Computed values

When (CH3)2NNH2 on Mo(110) is calculated with detailed balance with unit sticking on RPBE//rev-vdW-DF2 (remark: the same calculation in rev-vdW-DF2 missed its lab check on binding energies), the log10 of the desorption rate constant in s⁻¹ (200 °C) is 12.3, the log10 of the desorption rate constant in s⁻¹ (300 °C) is 13.2 and the log10 of the desorption rate constant in s⁻¹ (400 °C) is 13.8.
We ran detailed balance with unit sticking on optB88-vdW//rev-vdW-DF2 on RuO4 on Ru(10-15) (remark: the same calculation in rev-vdW-DF2 missed its lab check on binding energies) and found that its log10 of the desorption rate constant in s⁻¹ (200 °C) is -52.0, its log10 of the desorption rate constant in s⁻¹ (300 °C) is -39.9 and its log10 of the desorption rate constant in s⁻¹ (400 °C) is -31.5.
When SiI3CH3 surface species on an MoSi2(112) slab (tetragonal, Si-terminated) is calculated with detailed balance with unit sticking on r2SCAN+rVV10//rev-vdW-DF2 (remark: the same calculation in rev-vdW-DF2 missed its lab check on binding energies), the log10 of the desorption rate constant in s⁻¹ (200 °C) is 9.6, the log10 of the desorption rate constant in s⁻¹ (300 °C) is 10.8 and the log10 of the desorption rate constant in s⁻¹ (400 °C) is 11.7.
We ran detailed balance with unit sticking on RPBE//rev-vdW-DF2 on H2O on Ir(211) (remark: the same calculation in rev-vdW-DF2 missed its lab check on binding energies) and found that its log10 of the desorption rate constant in s⁻¹ (200 °C) is 12.4, its log10 of the desorption rate constant in s⁻¹ (300 °C) is 12.8 and its log10 of the desorption rate constant in s⁻¹ (400 °C) is 13.0.
When AlCl on Rh(211) is calculated with detailed balance with unit sticking on rev-vdW-DF2 (remark: this method missed its lab check on binding energies), the log10 of the desorption rate constant in s⁻¹ (200 °C) is -26.5, the log10 of the desorption rate constant in s⁻¹ (300 °C) is -19.1 and the log10 of the desorption rate constant in s⁻¹ (400 °C) is -14.0.
When SiH3N(C(CH3)(NCH(CH3)2))(CH(CH3)2) on Co(0001) is calculated with detailed balance with unit sticking on r2SCAN+rVV10//rev-vdW-DF2 (remark: the same calculation in rev-vdW-DF2 missed its lab check on binding energies; some starts fell apart, so it may be short-lived), the log10 of the desorption rate constant in s⁻¹ (200 °C) is 10.5, the log10 of the desorption rate constant in s⁻¹ (300 °C) is 11.7 and the log10 of the desorption rate constant in s⁻¹ (400 °C) is 12.5.